According to transition-state theory on r2SCAN+rVV10, the reaction MoOCl3* + H2 → MoHCl3(OH)* on amorphous SiO2 with an OH density of 4.1 per nm², holding the product of O-H* + MoOCl4 → O-MoOCl3* + HCl (surface cell area 1.45 nm², p = 10 Pa) (remark: not checked against measurements; one patch of a glass that a learned potential made; the product can fall back, so it assumes a further step that takes 1 s; the slab has a lower form; with estimated vibrations) has a lg(r_net / s⁻¹) per site, competing pathways excluded, T = 150 °C of -24.6, a lg(r_net / s⁻¹) per site, competing pathways excluded, T = 250 °C of -22.1, a lg(r_net / s⁻¹) per site, competing pathways excluded, T = 350 °C of -20.4 and a lg(r_net / s⁻¹) per site, competing pathways excluded, T = 450 °C of -19.1. According to HSE06 on r2SCAN geometries, an In atom (bonded to 6 O at 2.05 to 2.28 Å) in a-InGaZnO4 (cooling rate 270 K/ps) (defect-free, melt-quenched sample 4) (remark: such values missed their lab check, which had only other elements; a learned potential made the glass) has a ¹¹⁵In NMR quadrupolar coupling parameter C_Q of -259 MHz. At the ωB97M-V//r2SCAN+rVV10 level, the ligand transfer F* + Hacac → acac* + HF, which hands acac to a top Hf atom (originally bonded to 5 F and 3 O) on F-terminated m-HfO2(-111) (18.3 F nm⁻²) (1.31 nm² slab cell) (remark: not checked against measurements; the starting site has a lower form; the surface is metastable, as it has a lower form) shows an E_ads of the reactant prior to reaction (more negative = stronger binding) of -1.52 eV and a reaction energy at infinite separation of both reactants and products of -0.74 eV.